Computed values

r2SCAN meta-GGA run on CoNi2Be3 in P-3m1, no. 164, (01-12) slab, nonmagnetic calculation finished: work function = 5.01 eV
r2SCAN meta-GGA run on TaIr in Pmma, no. 51, (0 0 1) slab finished: work function = 4.69 eV
r2SCAN+rVV10 run on KTaSe3 in P63/mmc, no. 194, (11-20) slab finished: work function = 5.14 eV
r2SCAN meta-GGA run on ScCu2Si2 in I4/mmm, no. 139, (1 0 2) slab finished: work function = 3.93 eV
r2SCAN meta-GGA run on Pt6Si5 in P21/m, (001) surface finished: work function = 5.11 eV
r2SCAN meta-GGA run on Ac3C4 in Cmmm, (111) surface finished: work function = 2.51 eV
r2SCAN+rVV10 run on TiV2 in P-3m1, no. 164, (21-31) slab finished: work function = 3.57 eV
r2SCAN meta-GGA run on CuNi2O4 in Fd-3m, (111) surface finished: work function = 4.52 eV
r2SCAN+rVV10 run on Ru2TiSb in I4/mmm, no. 139, (1 0 0) slab finished: work function = 4.26 eV
r2SCAN meta-GGA run on Sc2SbI2 in P-3m1, (0001) surface finished: work function = 3.79 eV
r2SCAN meta-GGA run on Ba4CaSb3O12 in Im-3m, no. 229, (2 1 0) slab finished: work function = 2.94 eV
DFT (PBEsol) run on Hf5Si3B in P63/mcm, no. 193, (0001) slab finished: work function = 3.55 eV
r2SCAN meta-GGA run on Pd5Cd2In2 in I4/mmm, no. 139, (1 0 7) slab finished: work function = 4.41 eV
r2SCAN meta-GGA run on WTc in P42/mmc, no. 131, (2 1 0) slab finished: work function = 4.54 eV
r2SCAN meta-GGA run on Rh3AlBi2 in P-62m, no. 189, (0001) slab finished: work function = 4.20 eV
r2SCAN meta-GGA run on ordered LiIn0.5Al0.5 in F-43m, no. 216, (2 1 0) slab finished: work function = 3.80 eV
r2SCAN meta-GGA run on AcTiO3 in Pnma, no. 62, (1 2 1) slab finished: work function = 2.83 eV
r2SCAN meta-GGA run on Co3TiO8 in Immm, (010) surface finished: work function = 7.14 eV
r2SCAN meta-GGA run on Mg5PdSi in P4/mmm, no. 123, (1 0 1) slab finished: work function = 3.36 eV
r2SCAN+rVV10 run on SbPo2Te2 in R-3m, no. 166, (01-12) slab finished: work function = 4.39 eV
r2SCAN meta-GGA run on Pd7Te3 in C2/m, no. 12, (1 1 -2) slab finished: work function = 4.72 eV
r2SCAN meta-GGA run on Mo2O3 in R-3c, no. 167, (11-23) slab finished: work function = 3.63 eV
r2SCAN meta-GGA run on Cu37Ga9Si6 in R3m, no. 160, (11-20) slab finished: work function = 4.73 eV
r2SCAN meta-GGA run on Hf2ZrTi2N5 in I4/mmm, (110) surface finished: work function = 2.23 eV
DFT (PBEsol) run on HfZnGa2 in P4/mmm, no. 123, (2 1 1) slab finished: work function = 4.12 eV
DFT (PBEsol) run on Mo2TcGe in P42/mmc, no. 131, (0 0 1) slab finished: work function = 4.53 eV
DFT (PBEsol) run on TiNbRu2 in P4/mmm, (110) surface finished: work function = 4.51 eV
r2SCAN meta-GGA run on Ho2Ni3Si5 in Ibam, (101) surface, no spin finished: work function = 4.20 eV
r2SCAN+rVV10 run on Ba3MgTe2S3 in P63/mcm, no. 193, (11-20) slab finished: work function = 2.66 eV
r2SCAN meta-GGA run on Hf2N2Te in P-3m1, (0001) surface finished: work function = 5.02 eV
r2SCAN meta-GGA run on Sc3C4 in I4/m, no. 87, (1 1 0) slab finished: work function = 3.05 eV
r2SCAN meta-GGA run on MnCo in Pm-3m, (110) surface finished: work function = 4.35 eV